With HSE06, we obtain for Ba2RuNbO6 (No. 123) ((110) in-plane biaxial strain of +3%) a net magnetic moment of 0.11 μB per atom.